Computed values

| Crystal | Space group | Case | Functional | E_surf [J m-2] |
|---|---|---|---|---|
| orthorhombic Ti4SiN2(100) | Cmcm | outermost layer Ti4SiN2, subsurface Ti4SiN2 | r²SCAN | 2.47 |